Simulation summary

crystal  case  functional  remark  result
amorphous In-Ga oxide (In:Ga = 1:1)  O atom (bonded to 1 In and 2 Ga; 2.49 Å from the defect) at an O vacancy holding one H (charge -1; as H on metal; the missing O was bonded to 1 In and 3 Ga; nearest metals In at 1.5 Å, Ga at 1.7 Å, Ga at 2.1 Å, Ga at 2.7 Å and Ga at 3.0 Å)  DFT-r2SCAN  such values missed their lab check; a learned potential made the glass; metals trap two of the electrons, and in HSE06 such forms are almost never as stable as charge +1; includes a lasting rearrangement of the glass  ¹⁷O QCC (C_Q) 6.44 MHz; electric field gradient asymmetry parameter 0.55
non-crystalline Ga-Zn oxide of metal composition Ga:Zn = 2:1  O atom (bonded to 3 Ga and 1 Zn; 3.18 Å from the defect) at interstitial H (charge -1; as a hydroxyl; nearest metals Ga at 2.4 Å, Ga at 2.5 Å, Ga at 2.6 Å, Ga at 2.8 Å and Zn at 3.0 Å)  DFT-r2SCAN  such values missed their lab check; a learned potential made the glass; metals trap two of the electrons; includes a lasting rearrangement of the glass  ¹⁷O QCC (C_Q) 2.60 MHz; electric field gradient asymmetry parameter 0.71
non-crystalline In-Zn oxide of metal composition In:Zn = 2:1  O atom (neighbours Zn at 2.04 Å (which has 4 O), In at 2.15 Å (6 O), In at 2.17 Å (5 O), In at 2.42 Å (6 O); 3.99 Å from the defect) at an O vacancy holding one H (charge +1; as H on metal; the missing O was bonded to 3 In; nearest metals In at 2.1 Å, In at 2.2 Å, In at 2.5 Å, Zn at 3.1 Å and Zn at 3.1 Å)  LAK on r²SCAN geometries  such values missed their lab check; a learned potential made the glass  ¹⁷O QCC (C_Q) 1.41 MHz; electric field gradient asymmetry parameter 0.69
amorphous InGaZnO_x (In/Ga/Zn molar ratio 2/1/2)  O atom (bonded to 1 In, 1 Ga and 2 Zn; 2.72 Å from the defect) at an O vacancy holding one H (charge -1; as H on metal; the missing O was bonded to 2 In and 1 Ga; nearest metals Ga at 1.6 Å, In at 1.6 Å, In at 2.8 Å, Ga at 3.2 Å and Zn at 3.5 Å)  HSE06 on r²SCAN geometries  such values missed their lab check; a learned potential made the glass; it may ionize in a larger cell; metals trap two of the electrons, and in HSE06 such forms are almost never as stable as charge +1  ¹⁷O QCC (C_Q) -1.90 MHz
non-crystalline Ga-Zn oxide of metal composition Ga:Zn = 1:1  O atom (bonded to 1 Ga and 3 Zn; 2.95 Å from the defect) at interstitial H (charge +1; as a hydroxyl; nearest metals Ga at 2.4 Å, Zn at 2.5 Å, Ga at 2.6 Å, Zn at 3.1 Å and Zn at 3.1 Å)  DFT-r2SCAN  such values missed their lab check; a learned potential made the glass; includes a lasting rearrangement of the glass  ¹⁷O QCC (C_Q) 1.90 MHz; electric field gradient asymmetry parameter 0.65
non-crystalline In-Zn oxide of metal composition In:Zn = 5:1  O atom (bonded to 3 In; 2.57 Å from the defect) at an O vacancy holding one H (charge -1; as H on metal; the missing O was bonded to 4 In; nearest metals In at 2.0 Å, In at 2.2 Å, In at 2.3 Å, In at 2.4 Å and Zn at 3.3 Å)  DFT-r2SCAN  such values missed their lab check; a learned potential made the glass; it may ionize in a larger cell; metals trap two of the electrons, and in HSE06 such forms are almost never as stable as charge +1  ¹⁷O QCC (C_Q) 2.10 MHz; electric field gradient asymmetry parameter 0.44
amorphous InGaZnO_x (In/Ga/Zn molar ratio 1/4/1)  O atom (bonded to 1 In and 3 Ga; 3.76 Å from the defect) at an O vacancy with one H 2.6 Å away (charge -1; as H on metal; the missing O was bonded to 1 In and 2 Ga; the metals nearest to the vacant site are Ga at 1.4 Å, In at 1.9 Å, Ga at 2.1 Å, Zn at 3.1 Å and Ga at 3.4 Å)  DFT-r2SCAN  such values missed their lab check; a learned potential made the glass; metals trap two of the electrons, and in HSE06 such forms are almost never as stable as charge +1  ¹⁷O QCC (C_Q) -2.30 MHz; electric field gradient asymmetry parameter 0.17
amorphous InGaZnO_x (In/Ga/Zn molar ratio 3/2/1)  O atom (bonded to 2 In and 2 Ga; 3.69 Å from the defect) at interstitial H (charge -1; as H on metal; nearest metals In at 1.8 Å, In at 1.9 Å, Ga at 2.9 Å, Ga at 3.0 Å and Ga at 3.1 Å)  LAK on r²SCAN geometries  such values missed their lab check; a learned potential made the glass; usually not the lowest form at this charge; includes a lasting rearrangement of the glass  ¹⁷O QCC (C_Q) -2.61 MHz
non-crystalline In-Ga oxide of metal composition In:Ga = 2:1  O atom (bonded to 3 In and 1 Ga; 3.87 Å from the defect) at an O vacancy (charge +2; the missing O was bonded to 2 In and 1 Ga; nearest metals Ga at 2.0 Å, In at 2.0 Å, In at 2.5 Å, In at 3.4 Å and In at 3.4 Å)  DFT-r2SCAN  such values missed their lab check; a learned potential made the glass  ¹⁷O QCC (C_Q) -3.18 MHz; electric field gradient asymmetry parameter 0.89
amorphous InGaZnO_x (In/Ga/Zn molar ratio 1/1/4)  O atom (bonded to 1 In and 3 Zn; 3.79 Å from the defect) at an O vacancy with one H 2.9 Å away (charge -1; as H on metal; the missing O was bonded to 4 Zn; the metals nearest to the vacant site are Zn at 1.1 Å, Zn at 1.6 Å, Zn at 2.2 Å, Zn at 3.2 Å and Zn at 3.3 Å)  DFT-r2SCAN  such values missed their lab check; a learned potential made the glass; metals trap two of the electrons, and in HSE06 such forms are almost never as stable as charge +1; includes a lasting rearrangement of the glass  ¹⁷O QCC (C_Q) -1.24 MHz; electric field gradient asymmetry parameter 0.52
non-crystalline In-Zn oxide of metal composition In:Zn = 1:1  O atom (bonded to 1 In and 2 Zn; 3.30 Å from the defect) at an O vacancy (charge +2; the missing O was bonded to 1 In and 3 Zn; nearest metals In at 1.9 Å, Zn at 2.2 Å, Zn at 2.6 Å, Zn at 3.0 Å and Zn at 3.3 Å)  DFT-r2SCAN  such values missed their lab check; a learned potential made the glass; includes a lasting rearrangement of the glass; the sign means little, as η is near 1  ¹⁷O QCC (C_Q) 3.38 MHz; electric field gradient asymmetry parameter 0.96
amorphous InGaZnO_x (In/Ga/Zn molar ratio 4/1/1)  O atom (bonded to 3 In and 1 Zn at 2.00 to 2.18 Å), sample 5, generated by quenching, no defect introduced  LAK on r²SCAN geometries  such values missed their lab check; a learned potential made the glass  ¹⁷O QCC (C_Q) 1.41 MHz